Simulation summary

orthorhombic Ir2Co4Pt (Imm2, orthorhombic), (100) face, film 5.2 angstroms in thickness by DFT (LDA) => density of states within about 0.2 eV of the Fermi energy 1.534 states/eV per atom, spin polarisation near the Fermi level -21.46 %, maximum local spin moment 1.825 μ_B